DFT results

## α-Al2O3 (space group R-3c), Ga on Al's site next to interstitial Cu, charge +3, spin 1, about C1 symmetry
DD-PBE0 on HSE06 geometries results
net spin on all the Al atoms: -0.01 electrons
net spin on all the Cu atoms: 1.04 electrons
net spin on all the Ga atoms: 0.00 electrons
net spin on all the O atoms: 0.97 electrons